Simulation summary

Compound; Space group; Case; Method; Remark; Result
ordered Ga₀.₅In₀.₅N; P3m1; lead dopant on an indium site (Pb(In)), sublattice concentration 1/9; MACE-MPA-0 (machine-learned potential); -; substitution energy 1.97 eV
ordered Cd₀.₅Hg₀.₅IrO₃; Amm2; -; HSE06; -; theoretical band gap 0.00 eV
HfWTi2O8; Pm; Sc substituting for Ti (site 1 of 2), 1 in 8; r²SCAN; doubtful: it includes the strain energy of another functional's geometry; substitution energy -1.55 eV
nickel phosphorus trisulfide (NiPS₃); C2/m; isolated sheet, 1L nanosheet; r2SCAN+rVV10; not the ground state; electron affinity 4.88 eV
ordered Ge₀.₈Sn₀.₁Si₀.₁; Cm; -; r²SCAN; -; "highest zone-centre vibration of the computed cell 383.3 cm⁻¹; energy of mixing from Ge4Si and Ge4Sn in the Imm2 structure 5.595 meV/atom"
PtCuAsS2; Cmc21; Sb substituting for Pt, 1 in 6; r²SCAN; -; substitution energy 2.21 eV
CoNi₃Pd₄; R-3m; -; SevenNet-0 (machine-learned potential); -; bulk modulus 160 GPa
HfSnSi₂O₈; Immm; -; PBEsol; -; mean distance from Hf to its 6 nearest neighbours 2.043 Å
lacunar spinel Mo₄GaS₈(0 0 1) surface; F-43m; 14.5 Å thick film; LDA; -; net magnetic moment 0.00 μB per atom
TaWN2; P-6m2; -; PBE; -; "density of states within about 0.2 eV of the Fermi level 0.419 states/eV per atom; mean Fermi velocity 5.561 10⁵ m/s"
MoPt₂(0 0 1) surface; Immm; 12.4 Å thick film; r2SCAN+rVV10; doubtful: it includes the strain energy of another functional's geometry; surface energy 2.85 J/m²
Ge2Sb2Te5; Cm; (010) surface, 12.0 Å film; r²SCAN; -; electron affinity 4.01 eV
YMo₄N₅; P4/mmm; neutral nitrogen vacancy defect (Vac(N)) (4-fold site), 30-atom simulation cell; PBEsol; -; "mean outward shift of the defect site's first shell of neighbours -0.128 Å; largest shift of a host atom 0.256 Å"
NaCl-type gadolinium monosulfide(1 1 0) surface; -; 9.8 Å thick film; PBEsol; "not the ground state; doubtful"; "density of states within about 0.2 eV of the Fermi level 1.175 states/eV per atom; spin polarisation near the Fermi level -39.08 %"
ferroelectric lithium niobate(11-20) surface; R3c; 5.2 Å thick film; HSE06@PBE; -; ionization potential 7.95 eV
ordered ZrMo₀.₅W₁.₅N₃; Cm; -; BLYP; -; theoretical band gap 0.00 eV